Computed values

According to HSE06, an arsenic atom occupying an oxygen lattice site in alpha-quartz SiO2 (overall spin moment 1 μB when the defect charge is +2, 0 μB when it is +1, metastable arrangement when it is +1) (remark: it has rearranged away from the named sites; a lower state was found; such values missed their lab check) has an E_rel (q = +2, from the q = +1 geometry) of 0.99 eV, a Huang–Rhys factor S for relaxation in charge state +2 from the geometry of charge state +1 of 21, an effective phonon energy ħΩ in charge state +2, along the +2/+1 configuration coordinate of 35 meV, an E_rel (q = +1, from the q = +2 geometry) of 1.01 eV, a Huang–Rhys factor S for relaxation in charge state +1 from the geometry of charge state +2 of 22 and an effective phonon energy ħΩ in charge state +1, along the +2/+1 configuration coordinate of 34 meV.